DFT results

[r2SCAN+rVV10] KGeO6I(11-20) surface [#149], 7.6 Å film: surface energy = 1.15 J/m2
[GGA-PBEsol] SrYPb6 [#225], neutral Sr_{Y} center, 32-atom cell: density of states within about 0.4 eV of the Fermi level = 0.428 states/eV per atom